Simulation summary

Crystal, Space group, Case, Method, Remark, Result
wurtzite GaN alloyed with Y at 33.3% of the cation sites, -, "(0001) film at +2% biaxial strain, one quasi-random Ga32Y16N48 cell", r2SCAN meta-GGA, the same calculation in r2SCAN+rVV10 missed its lab check, optical permittivity perpendicular to c 6.10; optical permittivity along c 6.07
gaseous Zn(SMe), -, name: (methanethiolato)zinc, ωB97M-V without VV10//ωB97X-D3(BJ), not checked against measurements, mean static electronic polarizability 11.0 Å³
clean AlN(10-10) slab, -, "F atom (bonded to Al of the surface; one of 2 alike) of reacted WF6 (split into F4W (on Al and N) and 2 × F (on Al)), coverage 1.08 per nm²", r2SCAN+rVV10, other products may be lower, bond length F-Al (to the surface) 1.66 Å; height above the adsorbate-free surface's top heavy atom 1.7 Å
the gas-phase reaction WBr5 → WBr4 + Br, -, -, PBE0-D3(BJ), spin-orbit coupling is treated only roughly, W-Br distance to the leaving ligand in the reactant 2.453 Å; total Wiberg-Mayer bond order to the leaving ligand 0.91; relaxed force constant of the bond that breaks 180 N/m; Bader charge on the leaving ligand in the reactant -0.43 e; electronic dissociation energy to unrelaxed fragments 271 kJ/mol
an extra Al atom in amorphous Ti42Si8N50, -, "relaxed from the largest voids, mean over sites", r2SCAN meta-GGA, a learned potential made the glass, Bader charge of Al (at the easiest hop's saddle) 2.07 e; Bader volume of Al (at the easiest hop's saddle) 6.6 Å³; magnetic moment of Al (at the easiest hop's saddle) 0.0 μB; distance from Al to its nearest atom (at the easiest hop's saddle) 1.84 Å
InGaZnO4 in the amorphous phase, -, "Ga atom (bonded to 5 O; to 4 O without the defect; 2.32 Å from the defect) at interstitial H (charge +1; as a hydroxyl; nearest metals Ga at 2.3 Å, Zn at 2.6 Å, In at 2.8 Å, In at 2.9 Å and In at 3.0 Å)", HSE06 on r2SCAN geometries, such values missed their lab check; a learned potential made the glass; includes a lasting rearrangement of the glass, quadrupole coupling C_Q of ⁷¹Ga -17.8 MHz
gas-phase reaction Sn(dmap)2 + H2O → Sn(OH)(dmap) + Hdmap, -, dmap: 1-dimethylamino-2-propoxo, CCSD(T)//PBE0-D3(BJ), not checked against measurements, reaction enthalpy at 298 K 49.6 kJ/mol
cubic Y2O3, Ia-3, H on O's site, HSE06 hybrid DFT, the host's gap may be too narrow; this method missed its lab check, transition level above valence band (+1/-1) 4.92 eV; transition level below conduction band (+1/-1) 0.73 eV
AlIr, Pm-3m, "Al self-interstitial, Al-Al dumbbell on Al's site, oriented about ⟨01-1⟩", PBEsol + dilute-defect thermodynamics, not checked against measurements; pairs of vacancies form at almost no cost in this crystal, effective (Arrhenius) formation energy at 300 °C (stoichiometric crystal) 8.72 eV; effective (Arrhenius) formation energy at 300 °C (0.2 at.% excess Al) 8.61 eV; effective (Arrhenius) formation energy at 300 °C (0.2 at.% excess Ir) 8.83 eV
"loss of one H atom from adsorbed MoO(OH)I2 to the Mo(321) surface, leaving MoO2I2* and H*", -, -, harmonic transition-state theory on optB88-vdW//rev-vdW-DF2, "the same calculation in rev-vdW-DF2 missed its lab check on barriers; the barrier may be far too high, as the path may not begin at the reactant's lowest pose", "log10 of the backward rate constant in s⁻¹ (300 °C, per site at unit coverages) -0.3"
ordered inverse spinel zinc orthostannate, P4_122, Sr dopant on a Sn site, r2SCAN meta-GGA, this charge state isn't settled, Bader charge of the Sr atom (defect charge +1) 1.58 e
cyclo[C(CH2CH3)(SiH2)CHCHCHCH]* ⟶ cyclo[C(CH2CH3)(SiH)CHCHCHCH]* + H* on CoSi2(111) with Si termination, -, -, harmonic transition-state theory on r2SCAN+rVV10//rev-vdW-DF2, the same calculation in rev-vdW-DF2 missed its lab check on barriers, "log10 of the forward rate constant in s⁻¹ (200 °C) 11.8; log10 of the forward rate constant in s⁻¹ (300 °C) 12.3; log10 of the forward rate constant in s⁻¹ (400 °C) 12.6; log10 of the backward rate constant in s⁻¹ (300 °C, per site at unit coverages) 7.7"
slab of Si(111) whose top-layer atoms are each capped with one H, -, "etch step (*Si)SiHF2 + HCl(g) → *SiH + SiHClF2(g) (HCl breaking the last Si-Si back bond), 1.15 nm² cell", r2SCAN+rVV10, this method missed its lab check on barriers, activation barrier (from the adsorbed state) 1.33 eV; transition-state energy (relative to the separated reactants) 1.13 eV; reverse barrier (from the adsorbed products) 2.17 eV
cyclo[CH2CH2CH2CH2CH2] adsorbed on Si-terminated ZrSi2(021) (axes c < a < b), -, -, detailed balance with unit sticking on rev-vdW-DF2, this method missed its lab check on binding energies, log10 of the desorption rate constant in s⁻¹ (200 °C) 11.9; log10 of the desorption rate constant in s⁻¹ (300 °C) 12.5; log10 of the desorption rate constant in s⁻¹ (400 °C) 12.9
Cu(111) (clean surface), -, "reaction HfCp(NMe2)3 → C11H22HfN3* + H* (by C-H scission; HfCp(NMe2)3 = (cyclopentadienyl)tris(dimethylamido)hafnium) at a full inhibitor layer of hexanethiol (bound by HexSH → C6H13S* + ½ H2; 6.1 per nm²), 1.48 nm² cell, gas at 10 Pa", transition-state theory on rev-vdW-DF2//r2SCAN+rVV10, "not checked against measurements; a surface atom is drawn up, over an unknown barrier; from a constrained structure, not a true saddle; its electronic state is in doubt; with estimated vibrations", log10 of the rate constant of the reaction from the adsorbed state in s⁻¹ (250 °C) -31.3
"bare Ge(100), with buckled dimers (p(2×2))", -, "C atom (bonded to H, N and C; one of 2 alike) of intact adsorbed pyridine, coverage 0.78 per nm²", r2SCAN ΔSCF on r2SCAN+rVV10 geometries, not checked against measurements, "initial-state part of the C 1s shift (relative to C bonded to H, N and C in gaseous pyridine) 1.95 eV"
α-alumina, -, "Hg dopant on an Al site, in its lowest form at each charge", r2SCAN meta-GGA, the supercell may bias an open shell's anisotropy; not checked against measurements, "slope of the formation energy with tensile biaxial strain in the (001) plane (charge 0) -371 meV/%; slope of the formation energy with tensile strain under uniaxial stress along [100] (charge 0, minimum over orientations) -159 meV/%; slope of the formation energy with tensile strain under uniaxial stress along [100] (charge 0, maximum over orientations) -107 meV/%"
β-Si3N4, P63/m, "Zr on Si's site, in its lowest form at each charge", DD-r2SCAN, not checked against measurements, "relaxation volume (charge -1, Fermi level at the valence band top) 14.3 Å³; relaxation volume (charge -1, Fermi level at the conduction band bottom) 12.0 Å³"
amorphous oxide with a metal composition of In:Ga:Zn = 1:1:2, -, "O atom (bonded to 1 Ga and 2 Zn at 1.85 to 1.95 Å), defect-free, quenched sample 5", r2SCAN with semicore states, such values missed their lab check; a learned potential made the glass, quadrupole coupling C_Q of ¹⁷O 4.40 MHz
"Ca-doped m-Hf0.5Zr0.5O2 (P21/c), 3.12 cat% Ca, with 1.56% compensating O vacancies", -, "clamped to the polar phase's (001) plane at +1% biaxial strain, in its own lowest orientation, one quasi-random Zr16Hf15CaO63 cell", r2SCAN+rVV10, not checked against measurements, "mean static permittivity (at fixed strain) 19.0; static permittivity normal to the film (at fixed strain, with its long axis along the film's normal and its twofold axis in the film's plane) 15.8; mean optical permittivity 4.70; lowest principal static permittivity (at fixed strain) 15.5; middle principal static permittivity (at fixed strain) 20.6; highest principal static permittivity (at fixed strain) 20.9"
the sublimation Ga2(C7H17N2O)2(Me)4(s) → Ga2(C7H17N2O)2(Me)4(g) (C7H17N2O has SMILES CN(C)CC([O-])CN(C)C), -, "molecular crystal, space group P-1, 1 formula unit per primitive cell, hypothetical packing copied from the In analogue, an ordered model of a disordered crystal", rev-vdW-DF2, this method missed its lab check on differences between like compounds; this functional's sublimation energies depend on the pseudopotentials, static sublimation energy (no vibrations) 138.9 kJ/mol; sublimation enthalpy at 298 K (estimated as the static energy minus 2RT) 134.0 kJ/mol; energy to separate the crystal into unrelaxed molecules 149.7 kJ/mol; energy change of a free molecule on relaxing from its shape in the crystal -10.8 kJ/mol
tantalum, Im-3m, "under a constant hydrostatic pressure of 8 GPa, in tension along [100], other stresses relaxed, stress and strain counted from the hydrostatic state", DFT (PBEsol), -, true tensile stress (at 1% tensile strain) 1.77 GPa; true tensile stress (at 2.5% tensile strain) 4.39 GPa; true tensile stress (at 5% tensile strain) 8.21 GPa; true tensile stress (at 7.5% tensile strain) 11.2 GPa; true tensile stress (at 10% tensile strain) 13.8 GPa; true tensile stress (at 12.5% tensile strain) 15.8 GPa
nitrided SiO2/4H-SiC (polar faces), -, "O vacancy (charge 0; 5.4 Å into the amorphous SiO2 from the interface at the Si face (0001) of 4H-SiC; nearest its centre are Si at 1.3 Å, Si at 1.4 Å and O at 2.3 Å) in a stack", PBEsol on HSE06 geometries, atoms' shifts narrowly missed their lab check; one small model of the interface, "initial-state O 1s binding-energy shift caused by the defect (one atom 2.9 Å from the defect's centre) 0.14 eV; initial-state Si 2p binding-energy shift caused by the defect (one atom 2.9 Å from the defect's centre) 0.05 eV; initial-state O 1s binding-energy shift caused by the defect (one atom 3.1 Å from the defect's centre) 0.05 eV; initial-state O 1s binding-energy shift caused by the defect (one atom 3.4 Å from the defect's centre, the lower in value of 2 sorts there) -0.08 eV; initial-state O 1s binding-energy shift caused by the defect (one atom 3.4 Å from the defect's centre, the higher in value of 2 sorts there) -0.01 eV; initial-state Si 2p binding-energy shift caused by the defect (one atom 3.5 Å from the defect's centre) -0.02 eV"
monoclinic zirconia, P2_1/c, "interstitial H atom paired with an Al dopant on a Zr site, charge 0, C1 symmetry, local vibrational mode: the highest of 2, mainly a stretch of O-H", r2SCAN meta-GGA, -, isotope shift of the harmonic wavenumber (D in place of the defect's H) -995.5 cm-1; harmonic H/D wavenumber ratio (D in place of the defect's H) 1.376; isotope shift of the harmonic wavenumber (¹⁸O in place of ¹⁶O at an O 0.97 Å from the defect's H) -11.2 cm-1